At the optB86b-vdW on r2SCAN geometries level, diffusion of interstitial nickel in hafnium boride HfB₂ (space group P6/mmm) (remark: not checked against measurements; may not be converged with the cell's size) shows a dissolution energy of Ni at the rate-limiting saddle point (reference: bulk nickel) of 7.95 eV. At the rev-vdW-DF2 level, CH₃OH* dissociation to CH₃* + OH* on Ru(101̄5) with 0.6 p-cymene/nm² preadsorbed (1.69 nm² cell, cymene: p-cymene) (remark: the search may have missed a lower arrangement of the layer) shows a carbon-oxygen distance in the activated complex (bond being broken) of 1.87 Å, a ν‡ (magnitude of the imaginary frequency, fixed slab) of 622 cm-1, a net Bader charge of the adsorbate at the transition state of -0.22 e and a ZPE correction to the forward barrier of -0.15 eV.